Calculated properties

With r2SCAN meta-GGA, we obtain for HfTa₂W₈ (C2/m) an avg. NN distance at the Hf site (8 neighbors) of 2.829 angstrom. Calculations on HfPt₂Se₄Te₂ (Cm) with r2SCAN+D3(BJ) yield an avg. NN distance at the Hf site (8 neighbors) of 2.890 angstrom.